[r2SCAN] BTON (BaTaO₂N) (P4/mmm, #123): N 2p electron count per atom (filled states) = 4.4, centroid of the occupied N 2p PDOS (E_VBM = 0) = -1.75 eV
[r2SCAN+rVV10] La₄N₂TeSe₂ (C2/m, #12): La 5d electron count per atom (filled states) = 1.7, centroid of the occupied La 5d PDOS (E_VBM = 0) = -2.31 eV, La 4f electron count per atom (filled states) = 0.2, centroid of the occupied La 4f PDOS (E_VBM = 0) = -0.99 eV, N 2p electron count per atom (filled states) = 3.8, centroid of the occupied N 2p PDOS (E_VBM = 0) = -1.14 eV
[r2SCAN] NaYbSe₂ (R3̄m, #166): Yb 5d electron count per atom (filled states) = 1.9, Yb 4f electron count per atom (filled states) = 13.3, DOS-weighted average of E − E_F over occupied Yb 4f states = -1.49 eV, Se 4p electron count per atom (filled states) = 4.8, DOS-weighted average of E − E_F over occupied Se 4p states = -1.66 eV
[r2SCAN] La2RuRhB2N2 (P-4m2): Rh 4d electron count per atom (filled states) = 8.2, DOS-weighted average of E − E_F over occupied Rh 4d states = -2.84 eV, B 2p electron count per atom (filled states) = 2.0, DOS-weighted average of E − E_F over occupied B 2p states = -4.28 eV, N 2p electron count per atom (filled states) = 3.9, DOS-weighted average of E − E_F over occupied N 2p states = -3.75 eV
[r2SCAN+U] SrLa3Cr4O12 (Cm): La 5d electron count per atom (filled states) = 1.1, DOS-weighted average of E − E_F over occupied La 5d states = -3.71 eV, La 4f electron count per atom (filled states) = 0.2, DOS-weighted average of E − E_F over occupied La 4f states = -2.73 eV, Cr 3d electron count per atom (filled states) = 4.1, DOS-weighted average of E − E_F over occupied Cr 3d states = -2.78 eV
[r2SCAN] CoNi₁₂Rh₃ (P4/mmm, #123): Co 3d electron count per atom (filled states) = 7.7, DOS-weighted average of E − E_F over occupied Co 3d states = -3.07 eV, Ni 3d electron count per atom (filled states) = 8.7, DOS-weighted average of E − E_F over occupied Ni 3d states = -2.42 eV, Rh 4d electron count per atom (filled states) = 8.4, DOS-weighted average of E − E_F over occupied Rh 4d states = -3.06 eV
[r2SCAN] ScW₂Mo₃ (P4/mmm, #123): Sc 3d electron count per atom (filled states) = 1.9, DOS-weighted average of E − E_F over occupied Sc 3d states = -1.22 eV, W 5d electron count per atom (filled states) = 4.8, DOS-weighted average of E − E_F over occupied W 5d states = -2.73 eV, Mo 4d electron count per atom (filled states) = 5.3, DOS-weighted average of E − E_F over occupied Mo 4d states = -2.23 eV
[r2SCAN] BaIr₆Ga₁₂ (R3̄m, #166): Ga 4p electron count per atom (filled states) = 2.1, DOS-weighted average of E − E_F over occupied Ga 4p states = -3.85 eV